{"formula": "Ti₂Mn₂O₅Br₂", "sg": "No. 139", "xc": "r2SCAN+U+rVV10", "m_h (∥ ab) [m0]": 1.7}
{"formula": "Mn₂EuP₂", "sg": "No. 164", "xc": "r2SCAN", "per-atom electron population of the occupied Eu(5d) states": 1.8, "per-atom electron population of the occupied Eu(4f) states": 6.8, "normalized first moment of the occupied Eu 4f projected density of states about E_F [eV]": -0.27, "per-atom electron population of the occupied Mn(3d) states": 5.5, "normalized first moment of the occupied Mn 3d projected density of states about E_F [eV]": -3.27, "per-atom electron population of the occupied P(3p) states": 4.2}
{"formula": "USr₂CsO₅", "sg": "No. 71", "xc": "r2SCAN+U shifted to the HSE06 gap", "n_∞": 1.88, "electronic dielectric constant": 3.53, "refractive index at 589 nm": 1.91, "double refraction at long wavelengths": 0.075, "birefringence (λ = 589 nm)": 0.081, "Abbe number V_d": 37}
{"formula": "MnBi₃Ba₄O₁₂", "sg": "No. 229", "xc": "r2SCAN", "Bi quadrupolar coupling magnitude [MHz]": 124, "Bi NQR frequency ν_NQR (highest line) [MHz]": 20.6, "V_zz at the Mn nucleus [×10²¹ V/m²]": 0.00}
{"formula": "Au₂Ca₂Sr", "sg": "No. 127", "xc": "r2SCAN", "color coordinate L*": 85, "a* (CIELAB colour)": 2, "CIELAB b*": 11, "CIELAB chroma C*": 11}
{"formula": "CoNi₃F₈", "sg": "No. 21", "xc": "r2SCAN+U", "DOS effective mass m_d* of the conduction band [m0]": 21, "conduction band effective density of states N_c at 300 K [cm^-3]": 2.3e+21, "spacing of the two lowest conduction bands in the spin channel of the CBM [eV]": 0.01, "exchange splitting between the conduction band minima of the two spin channels [eV]": 0.01, "density of states effective mass of holes [m0]": 25, "300 K effective density of valence-band states N_V [cm^-3]": 3.2e+21}
{"formula": "AgIrSrGe", "sg": "No. 129", "xc": "r2SCAN", "imaginary part of the dielectric constant due to interband transitions at 0.5 eV": 20, "imaginary part of the dielectric constant due to interband transitions at 0.75 eV": 23, "imaginary part of the dielectric constant due to interband transitions at 1 eV": 12, "imaginary part of the dielectric constant due to interband transitions at 1.25 eV": 10, "imaginary part of the dielectric constant due to interband transitions at 1.5 eV": 16, "imaginary part of the dielectric constant due to interband transitions at 2 eV": 13}
{"formula": "RhVTi", "sg": "No. 65", "xc": "r2SCAN", "volume per atom [Å³/atom]": 14.4}
{"formula": "BaMg12", "sg": "I4/mmm", "xc": "r2SCAN", "bare Drude plasma energy [eV]": 4.07, "minimum unscreened plasma energy over polarizations [eV]": 3.49, "lowest plasmon frequency [eV]": 10.11, "−ε_1/ε_2 at 633 nm": 1.6, "solar absorptance α_s (opaque) [%]": 19, "visible light transmission (VLT) through a 10 nm film [%]": 24}
{"formula": "ZnCuPt₂Sc₂", "sg": "No. 72", "xc": "r2SCAN", "bare Drude plasma energy [eV]": 4.28, "minimum unscreened plasma energy over polarizations [eV]": 3.62, "lowest plasmon frequency [eV]": 12.03, "−ε_1/ε_2 at 633 nm": 0.13, "solar absorptance α_s (opaque) [%]": 39, "visible light transmission (VLT) through a 10 nm film [%]": 24}
{"formula": "ZnIr₄Nb₅", "sg": "No. 123", "xc": "r2SCAN", "reflectance at 450 nm [%]": 58, "reflectance at 550 nm [%]": 57, "reflectance at 633 nm [%]": 52, "reflectance at 650 nm [%]": 51}
{"formula": "GaMnMg", "sg": "No. 11", "xc": "r2SCAN", "(ρλ)_max (worst transport axis) [×10⁻¹⁶ Ω m²]": 43.0}
{"formula": "Mn2Fe2IrPtAl2", "sg": "P-4m2", "xc": "r2SCAN", "elastic stiffness C11 [GPa]": 284, "elastic stiffness C12 [GPa]": 57.8, "elastic stiffness C13 [GPa]": 145, "elastic stiffness C33 [GPa]": 181, "elastic stiffness C44 [GPa]": 107, "elastic stiffness C66 [GPa]": 54.3}
{"formula": "Pu₂FeSrN₄", "sg": "No. 63", "xc": "r2SCAN", "per-atom electron population of the occupied N(2p) states": 4.0, "normalized first moment of the occupied N 2p projected density of states about E_F [eV]": -3.25}
{"formula": "PaFrTe₃", "sg": "No. 221", "xc": "HSE06", "calculated smallest direct gap [eV]": 0.91, "calculated SOC-corrected band gap [eV]": 0.48, "calculated direct band gap with SOC [eV]": 0.48}
{"formula": "TiPd2", "sg": "I4/mmm", "xc": "r2SCAN", "reflectance at 450 nm [%]": 52, "reflectance at 550 nm [%]": 51, "reflectance at 633 nm [%]": 49, "reflectance at 650 nm [%]": 49}
{"formula": "Y₃SBr₇", "sg": "No. 156", "xc": "r2SCAN+rVV10", "d_NN(Y–S) [Å]": 2.62, "d_NN(Y–Br) [Å]": 2.80}
{"formula": "Au₂MgCaBa", "sg": "No. 119", "xc": "r2SCAN", "Ba-5d N(E_F) per eV per Ba atom": 0.87, "Ca-3d N(E_F) per eV per Ca atom": 0.59, "Au-5d N(E_F) per eV per Au atom": 0.049}
{"formula": "Os₂ErK₃O₉", "sg": "No. 164", "xc": "r2SCAN", "Os spin moment magnitude (with SOC, without 4f moments) [Bohr magnetons]": 0.31}
{"formula": "Au₂LaCa", "sg": "No. 11", "xc": "r2SCAN", "position of the reflectivity dip [nm]": 440, "reflectance at the dip [%]": 30}
{"formula": "Pt₇Ni₂Ca₃", "sg": "No. 166", "xc": "r2SCAN", "average partial charge on calcium by Bader partitioning [e]": 1.44, "average partial charge on nickel by Bader partitioning [e]": 0.19, "average partial charge on platinum by Bader partitioning [e]": -0.67}
{"formula": "Sn₄Zn₃AgBa₂", "sg": "No. 115", "xc": "r2SCAN", "imaginary part of the dielectric constant due to interband transitions at 0.5 eV": 77, "imaginary part of the dielectric constant due to interband transitions at 0.75 eV": 31, "imaginary part of the dielectric constant due to interband transitions at 1 eV": 17, "imaginary part of the dielectric constant due to interband transitions at 1.25 eV": 11, "imaginary part of the dielectric constant due to interband transitions at 1.5 eV": 13, "imaginary part of the dielectric constant due to interband transitions at 2 eV": 19}
{"formula": "ZrHSeCl", "sg": "No. 160", "xc": "r2SCAN+rVV10", "m_h (∥ ab) [m0]": 0.55, "hole effective mass along c [m0]": 3.2}
{"formula": "ZrPuK₂S₄", "sg": "No. 10", "xc": "r2SCAN", "average partial charge on potassium by Bader partitioning [e]": 0.80, "average partial charge on plutonium by Bader partitioning [e]": 1.70, "average partial charge on zirconium by Bader partitioning [e]": 2.05, "average partial charge on sulfur by Bader partitioning [e]": -1.34}
{"formula": "Ti₂YSi₂", "sg": "No. 139", "xc": "r2SCAN", "magnetization M [μB per atom]": 0.00}
{"formula": "C12H10CoN4O6V2", "sg": "P-1", "xc": "r2SCAN+rVV10", "hole effective mass at 10° from the normal to the bc plane [m0]": 44}
{"formula": "PdBa", "sg": "No. 194", "xc": "r2SCAN", "modulus of rigidity [GPa]": 14.7, "Young's modulus E [GPa]": 39.5, "Poisson ratio": 0.34, "ρ [g/cm^3]": 6.50, "inverse volume compressibility [GPa]": 40.6, "A^U": 0.17}
{"formula": "C₆H₁₆Cu₂F₄N₂O₆P₂", "sg": "No. 14", "xc": "r2SCAN+rVV10 shifted to the HSE06 gap", "direct absorption edge (α = 1 μm⁻¹) [eV]": 4.99, "calculated offset of the absorption onset above the band gap [eV]": 0.38, "direct absorption edge (α = 10 μm⁻¹) [eV]": 5.69, "optical absorption coefficient for vertical transitions at a wavelength of 589 nm [per μm]": 0.00, "ideal solar cell efficiency for a 0.5 μm thick absorber with direct absorption only [%]": 0.0}
{"formula": "Mg8Zn3Ga2", "sg": "Cmmm", "xc": "r2SCAN", "Zn-3d N(E_F) per eV per Zn atom": 0.004, "Ga-4s N(E_F) per eV per Ga atom": 0.037, "Ga-4p N(E_F) per eV per Ga atom": 0.83}
{"formula": "Ta₃Hf₂Ge₄", "sg": "No. 14", "xc": "r2SCAN", "plasma frequency [eV]": 3.41, "Fermi-surface rms average of v_F [×10⁵ m/s]": 4.89, "ρ_0 × λ [×10⁻¹⁶ Ω m²]": 21.8, "minimum plasma energy ħω_p [eV]": 3.14, "largest principal plasma frequency [eV]": 3.66, "product of resistivity and electron mean free path along the most favourable axis [×10⁻¹⁶ Ω m²]": 19.5}
{"formula": "Sn₄RhY₂", "sg": "No. 38", "xc": "r2SCAN", "ε′(633 nm)": 4.6, "imaginary dielectric function ε_2(633 nm)": 22}
{"formula": "V₃MnO₈", "sg": "No. 5", "xc": "r2SCAN+U", "average partial charge on manganese by Bader partitioning [e]": 1.63, "average partial charge on vanadium by Bader partitioning [e]": 2.28, "average partial charge on oxygen by Bader partitioning [e]": -1.06}